{"formula": "tetragonal Mn2PtTi3", "sg": "P4/mmm, No. 123", "xc": "r2SCAN", "enthalpy of formation [eV atom⁻¹]": -0.46}
{"formula": "orthorhombic ordered Sr0.5Ca0.5TiO3", "sg": "Cmcm, No. 63", "xc": "r2SCAN", "enthalpy of formation [eV atom⁻¹]": -3.44}
{"formula": "tetragonal InPd15Sc4", "sg": "P4/mmm, No. 123", "xc": "r2SCAN", "enthalpy of formation [eV atom⁻¹]": -0.79}
{"formula": "rhombohedral CoPdSn4", "sg": "R-3m, No. 166", "xc": "r2SCAN", "enthalpy of formation [eV atom⁻¹]": -0.14}
{"formula": "hexagonal Pd6Sn2Te", "sg": "P-62m, No. 189", "xc": "r2SCAN", "enthalpy of formation [eV atom⁻¹]": -0.42}
{"formula": "rhombohedral SSe3Te3Y8", "sg": "R-3m, No. 166", "xc": "r2SCAN+rVV10", "enthalpy of formation [eV atom⁻¹]": -1.70}
{"formula": "V2Rh5Ir", "sg": "Amm2", "xc": "r2SCAN", "enthalpy of formation [eV atom⁻¹]": -0.45}
{"formula": "orthorhombic F5HPb2", "sg": "Cmcm, No. 63", "xc": "r2SCAN+rVV10", "enthalpy of formation [eV atom⁻¹]": -2.25}